DFT results

Q: What does LDA give for the (11-20) surface of BaSi2 (P6/mmm) (8.1 Å film)?
A: The specific surface energy is 0.59 J/m^2.

Task: estimate the MACE-MPA-0 (machine-learned potential) result for trigonal ZrV2N3(10-10) (No. 164) (10.4 Å film).
Answer: specific surface energy 1.54 J/m^2

Q: What does PBE give for tetragonal Ta2Se(100) (No. 129) (5.0 Å film)?
A: The specific surface energy is 1.69 J/m^2.

Q: What does PBEsol give for the (010) surface of In2GaSb2Bi (Imm2) (6.9 Å film)?
A: The specific surface energy is 0.47 J/m^2.